Computed values

monoclinic ZrO2 in P21/c, Ga on Zr's site next to Ta on Zr's site, charge +1, spin 1/2, about C1 symmetry, nucleus: Zr with 7 O at 2.04 to 2.30 Å, 2.3 Å from the atom with the most spin by HSE06 (remark: a lower, rearranged state exists; the isotropic part lacks core polarization) → b(⁹¹Zr) (axial hf coupling, A∥ = a + 2b) 0.59 MHz